Calculated properties

TiVO2 (space group R-3m) was studied in PBE, where its mean atomic volume equals 9.8 Å3/atom.
Within r2SCAN+rVV10, NaLa<sub>3</sub>SnS<sub>3</sub> (sodium lanthanum tin sulfide) (space group Pm-3m) is found to have a mean atomic volume of 28.3 Å3/atom.
Within PBE, BaSnS<sub>2</sub>O<sub>8</sub> (space group C2) is found to have a net magnetic moment μ of 0.00 μB per atom.
Within r²SCAN, Mn<sub>2</sub>NiCu intermetallic (space group Fm-3m) is found to have a largest atom-resolved magnetic moment of 3.79 μB, a magnetization of 1.97 T, an abs(P(E<sub>F</sub>)) of 38 % and an energy gain of the FM state over the most stable alternative spin configuration of 49 meV per magnetic atom.